DFT results

At the WC level, Ti2ZrGeO8(100) [Cmm2] (9.7 Å slab) shows a calculated smallest valence-to-conduction band gap at the same k-point of 1.303 eV.
At the HSE06 level, PdTl2ClBr3 [Amm2] shows a calculated smallest valence-to-conduction band gap at the same k-point of 2.532 eV.
At the PBEsol level, TlSe-type InKS2(100) [I4/mcm] (15.4 Å slab) shows a calculated smallest valence-to-conduction band gap at the same k-point of 2.316 eV.
According to HSE06, BiKTe2(11-20) [R-3m] (9.0 Å slab) has a calculated smallest valence-to-conduction band gap at the same k-point of 2.040 eV.